Compound & System & Functional & Remark & Initial-state O 1s core-level binding energy shift relative to the O average in the defect-free film [eV] & Initial-state chemical shift of the O 1s XPS binding energy from the same atom's defect-free value [eV] \\
\hline
amorphous InGaZnO4 & O atom (bonded to 1 Ga and 2 Zn; 3.76 Å from the defect) at an O vacancy (charge 0; the missing O was bonded to 3 In and 1 Ga; nearest metals In at 1.8 Å, In at 2.0 Å, In at 2.2 Å, Ga at 2.4 Å and Ga at 3.3 Å) & r²SCAN & not checked against measurements; a learned potential made the glass; with the core hole its sign may differ & -0.77 & -0.03 \\